Simulation summary

PBEsol predicts that MgHf3N4 in I4/mmm has a mean density of states in a window of roughly ±0.2 eV centred on E_F of 0.198 states/eV per atom.
LDA gives W2RuNi in P4/mmm, no. 123 a mean density of states in a window of roughly ±0.2 eV centred on E_F of 0.538 states/eV per atom and a mean Fermi speed of 5.102 10⁵ m/s.
HSE06 predicts that V4ZnC2As in P-6m2, no. 187 (uniaxial strain ∥ [11-20]: -0.75%) has a mean density of states in a window of roughly ±0.2 eV centred on E_F of 0.364 states/eV per atom, an energy difference ΔE with respect to the unstrained lattice of 0.626 meV/atom and a longitudinal stress in uniaxial tension (+) or compression (−) of -2.431 GPa.
r2SCAN+rVV10 gives Zr2Al3Ni in R-3m, no. 166 a mean density of states in a window of roughly ±0.2 eV centred on E_F of 0.844 states/eV per atom.
MS-PBEl predicts that NbSnPtS6 in P3m1, no. 156 (sheared by +1.12% between the [1-100] and [11-20] axes) has a mean density of states in a window of roughly ±0.2 eV centred on E_F of 0.255 states/eV per atom.
r2SCAN+rVV10 predicts that ScO2 in P4_2/mnm, no. 136 has a mean density of states in a window of roughly ±0.2 eV centred on E_F of 1.298 states/eV per atom and a total-energy difference E − E_C2/m of 491.3 meV/atom.
WC predicts that W2Mo3N5 in P-6m2, no. 187 has a mean density of states in a window of roughly ±0.2 eV centred on E_F of 0.592 states/eV per atom.
LDA gives TiNbCo5Ni in Pmm2, no. 25 (same cell size and shape as TiNbCo5Al) a mean density of states in a window of roughly ±0.2 eV centred on E_F of 1.175 states/eV per atom, a spin polarisation near the Fermi level of -0.83 % and a largest local magnetic moment (spin contribution) of 0.079 μ_B.
HSE06 gives SnHfWS6 in P3m1, no. 156 a mean density of states in a window of roughly ±0.2 eV centred on E_F of 0.117 states/eV per atom.
WC gives AuCu3 in Pmm2, no. 25 a mean density of states in a window of roughly ±0.2 eV centred on E_F of 0.302 states/eV per atom and a mean Fermi speed of 9.187 10⁵ m/s.
PBEsol gives Ta5Sn in Cmmm, no. 65 a mean density of states in a window of roughly ±0.2 eV centred on E_F of 0.720 states/eV per atom.
HSE06 gives ZrHf3Si3Ge in Pm, no. 6 (same cell size and shape as ZrTi3Si3Ge) a mean density of states in a window of roughly ±0.2 eV centred on E_F of 0.184 states/eV per atom.